DFT results

According to DD-PBE0 on HSE06 geometries, a single vacancy (V_Si) in diamond cubic silicon (Fd-3m) (charge -1, spin 1/2, about C2v symmetry, nucleus: Si with 4 Si at 2.36 to 2.40 Å, 2.4 Å from the atom with the most spin, mean of 2 alike) (remark: not the lowest state that a search found; the ground state is unsure) has a net spin on the atom (in its Voronoi cell) of 0.054 electrons.
According to r2SCAN on HSE06 geometries, the complex formed by a B substitutional on Si and an O substitutional on C (B_Si–O_C) in 4H-silicon carbide (4H polytype, charge 0, spin 1/2, on the hexagonal site of C and the quasi-cubic site of Si, about Cs symmetry, nucleus: Si with 1 O at 1.85 Å and 3 C at 1.85 to 1.86 Å, 3.6 Å from the atom with the most spin, mean of 2 alike) has a net spin on the atom (in its Voronoi cell) of 0.034 electrons.
According to r2SCAN on HSE06 geometries, a Sb substitutional on Si (Sb_Si) in beta-silicon nitride (charge 0, spin 1/2, about Cs symmetry, nucleus: Si with 4 N at 1.71 to 1.74 Å, 5.89 Å from the atom with the most spin, mean of 2 alike) (remark: this charge is never the stable one) has a net spin on the atom (in its Voronoi cell) of 0.003 electrons.
At the r2SCAN on HSE06 geometries level, an interstitial Ni atom (Ni_i) in monoclinic hafnia (charge +3, spin 1/2, about C1 symmetry, nucleus: Ni with 4 O at 1.83 Å and 2 Hf at 2.56 to 2.61 Å, part of the defect and with the most spin) shows a net spin on the atom (in its Voronoi cell) of 0.853 electrons.